Simulation summary

## SnHfO3 (R3m), ε_biax = -4.5% in the (0001) plane, all other strains zero
DFT-r2SCAN results
remark: without LO-TO splitting
ω_max(Γ): 723 1/cm

## Ba4MgS5 (R-3m)
PET-OMAD-S+D3(BJ) (machine-learned potential) results
remark: without LO-TO splitting
ω_max(Γ): 298 1/cm

## B2 MnPd (Pm-3m), ε_biax = +2.4% in the (001) plane, all other strains zero
MACE-MPA-0 (machine-learned potential) results
remark: not the ground state; without LO-TO splitting
ω_max(Γ): 167 1/cm

## B3 MgSe, under biaxial strain of -2.25% in the (110) plane
DFT-r2SCAN results
remark: without LO-TO splitting
ω_max(Γ): 284 1/cm

## CaLaPdCu (Amm2)
DFT-PBEsol results
remark: without LO-TO splitting
ω_max(Γ): 183 1/cm

## B19 VPt, uniaxially strained by +0.8% along [010]
MACE-MPA-0 (machine-learned potential) results
remark: without LO-TO splitting
ω_max(Γ): 215 1/cm

## RuRhAl2 (P4/mmm)
PET-OMAD-S (machine-learned potential) results
remark: without LO-TO splitting
ω_max(Γ): 346 1/cm

## SrCaAuSb (F-43m), +1.5% uniaxial strain along [100]
DFT-HSE06 results
remark: without LO-TO splitting
ω_max(Γ): 152 1/cm